Crystal  Space group  Method  Result
IrSn2  P42/mnm  r²SCAN  volumetric mass density 9.599 g/cm^3; average nearest-neighbor distance 2.604 angstrom; unit-cell edge length a 6.241 angstrom; c lattice constant 3.816 angstrom; minimum nearest-neighbour distance for Ir 2.604 angstrom
Hf3TaC2N2  P4/mmm  r²SCAN  volumetric mass density 13.64 g/cm^3; average nearest-neighbor distance 2.258 angstrom; unit-cell edge length a 3.204 angstrom; c lattice constant 9.107 angstrom; average Ta-site bond length (6 nearest neighbors) 2.264 angstrom
BiCa2Br  R-3m  HSE06  volumetric mass density 4.580 g/cm^3; average nearest-neighbor distance 3.174 angstrom; unit-cell edge length a 4.640 angstrom; c lattice constant 21.52 angstrom; average Br-site bond length (6 nearest neighbors) 3.337 angstrom
RuLi3  P63/mmc  PBEsol  volumetric mass density 3.821 g/cm^3; average nearest-neighbor distance 2.541 angstrom; unit-cell edge length a 5.247 angstrom; c lattice constant 4.444 angstrom; average Li-site bond length (12 nearest neighbors) 2.663 angstrom